rVV10 gives PdGeSe4 [P2/m] a lowest zone-center optical phonon frequency (negative if imaginary) of 81.16 cm^-1. PET-MAD-S 1.6 (machine-learned potential) gives tantalum molybdenum oxide (Ta2MoO6) [P4_2/mnm] a lowest zone-center optical phonon frequency (negative if imaginary) of 79.17 cm^-1. PBEsol gives intermetallic BaAg2 [P6/mmm] a lowest zone-center optical phonon frequency (negative if imaginary) of 69.00 cm^-1. PBEsol predicts that calcium silver gallium nitride (Ca2AgGaN) [P2_1/m] has a lowest zone-center optical phonon frequency (negative if imaginary) of 72.08 cm^-1. SevenNet-0 (machine-learned potential) gives barium manganese iridium arsenide (BaMnIrAs2) [I-4m2] (remark: not the ground state) a lowest zone-center optical phonon frequency (negative if imaginary) of 55.19 cm^-1. PET-OMAD-S (machine-learned potential) gives VWPd4 [P4/mmm] a lowest zone-center optical phonon frequency (negative if imaginary) of 64.55 cm^-1. PBEsol gives intermetallic Ti3RuZn2 [P4/mmm] a lowest zone-center optical phonon frequency (negative if imaginary) of 115.3 cm^-1. PBEsol gives Hf3Rh2PdGaAl2 [Amm2] a lowest zone-center optical phonon frequency (negative if imaginary) of 96.22 cm^-1. PET-OMAD-S (machine-learned potential) predicts that intermetallic YScPd2Ga2 [P-3m1] has a lowest zone-center optical phonon frequency (negative if imaginary) of 75.67 cm^-1. PBEsol predicts that intermetallic Ba2Pt3Zn6 [P-62m] has a lowest zone-center optical phonon frequency (negative if imaginary) of 55.48 cm^-1. MACE-MPA-0 (machine-learned potential) gives Bi3SbSe6 [P2_1/m] a lowest zone-center optical phonon frequency (negative if imaginary) of 12.40 cm^-1. PBEsol predicts that intermetallic PdAgZnIn [F-43m] has a lowest zone-center optical phonon frequency (negative if imaginary) of 102.8 cm^-1. MACE-MPA-0 (machine-learned potential) predicts that barium manganese iron phosphide (BaMnFeP2) [I-4m2] has a lowest zone-center optical phonon frequency (negative if imaginary) of 100.3 cm^-1. PBEsol predicts that rubidium potassium sodium antimonide (RbKNaSb) [F-43m] has a lowest zone-center optical phonon frequency (negative if imaginary) of 64.55 cm^-1. PET-OMat-S (machine-learned potential) gives scandium aluminum germanide (ScAlGe) [I4/mmm] a lowest zone-center optical phonon frequency (negative if imaginary) of 103.3 cm^-1. PET-OMAD-S (machine-learned potential) gives molybdenum palladium silicide (MoPd2Si3) [Pmc2_1] a lowest zone-center optical phonon frequency (negative if imaginary) of 103.9 cm^-1. PBEsol predicts that ZrVS4 [Pc] has a lowest zone-center optical phonon frequency (negative if imaginary) of 71.46 cm^-1. PBEsol gives strontium copper zinc germanide (SrCuZnGe2) [P4/nmm] a lowest zone-center optical phonon frequency (negative if imaginary) of 37.94 cm^-1. PBEsol predicts that silver gold vanadium sulfide (Ag2AuVS4) [I-42m] has a lowest zone-center optical phonon frequency (negative if imaginary) of 12.79 cm^-1. PET-OMat-S (machine-learned potential) gives ReFeP [Pnma] a lowest zone-center optical phonon frequency (negative if imaginary) of 107.4 cm^-1. rVV10 predicts that zinc bismuth fluoride (ZnBi2F12) [P-1] has a lowest zone-center optical phonon frequency (negative if imaginary) of 60.71 cm^-1. rVV10 gives HfTi2Te6 [P-31m] a lowest zone-center optical phonon frequency (negative if imaginary) of 64.67 cm^-1. PBEsol gives niobium vanadium germanide (Nb4VGe3) [I4/mcm] a lowest zone-center optical phonon frequency (negative if imaginary) of 90.12 cm^-1. PBEsol gives intermetallic RuPt4Pd [P4/mmm] a lowest zone-center optical phonon frequency (negative if imaginary) of 62.32 cm^-1.